Compound & Symmetry & System & Functional & Remark & Result \\
\hline
TaPt2Se6 & P-3m1 & V substituting for Ta, 1 in 4 & r²SCAN & - & density of states within about 0.4 eV of the Fermi level 0.203 states/eV per atom; spin polarisation near the Fermi level 19.60 %; net spin moment of the cell 2.899 μB; largest spin moment on one atom 2.245 μB \\
FeGe$_3$ & P$\bar{1}$, #2 & - & B3LYP & - & calculated widest gap near the Fermi level 0.490 eV; calculated gap between filled and empty levels 0.490 eV \\
K2HgTe2 & Ibam & Bi substituting for Te, 1 in 12 & LDA & doubtful & calculated widest gap near the Fermi level 0.711 eV \\
RaSb$_2$O$_6$ & P$\bar{3}$1m, #162 & (10$\bar{1}$1)-oriented surface, 11.0 Å thick film & r2SCAN+D4 & - & surface energy 0.93 J/m² \\
Hf$_2$ZrS$_4$Se$_2$ & P$\bar{3}$m1, #164 & neutral antisite Zr on the Hf sublattice (ZrHf), 36-atom supercell, referenced to the pure elements & PET-OMat-S+D3(BJ) (machine-learned potential) & - & formation energy 0.10 eV \\
Ga2Al2As3Sb & Cm & - & PET-MAD-S 1.6 (machine-learned potential) & - & volume 24.4 Å³ per atom \\
MgPb$_3$SnS$_5$ & Cm, #8 & neutral Pb interstitial ($\mathrm{Pb_{i}}$), supercell size: 30 atoms & r2SCAN+rVV10 & - & calculated widest gap near the Fermi level 0.530 eV; calculated gap between filled and empty levels 0.530 eV \\
SrMg$_2$InGe & I4mm, #107 & (100)-oriented surface, 4.5 Å thick film & HSEsol & - & work function 3.10 eV \\
Y2CuGa & Fm-3m & (110) surface, 7.4 Å film & SevenNet-0 (machine-learned potential) & - & surface energy 0.83 J/m² \\
RhPCl$_2$ & - & P-site Si (SiP) in a sheet, 1/9 substitution & MACE-MPA-0+D3(BJ) (machine-learned potential) & - & substitution energy -0.09 eV \\
trihydrogen hexacyanocobaltate & P$\bar{3}$1m, #162 & neutral N interstitial ($\mathrm{N_{i}}$), 32-atom supercell, referenced to the pure elements & GGA-PBEsol & - & formation energy 5.74 eV \\
Zr$_8$Al$_4$CN$_3$ & P$\bar{3}$m1, #164 & Al-site Si (SiAl) (site 2 of 2), 1/12 substitution & r²SCAN & - & density of states within about 0.4 eV of the Fermi level 0.358 states/eV per atom \\